## diamond cubic Si (Fd-3m), Se on Si's site next to a vacancy of Si, charge +1, spin 1/2, about Cs symmetry, nucleus: Si with 4 Si at 2.35 to 2.36 Å, 3.83 Å from the atom with the most spin, mean of 2 alike
r²SCAN on HSE06 geometries results
∫(ρ↑ − ρ↓) dV over the atom's Voronoi cell: 0.038 electrons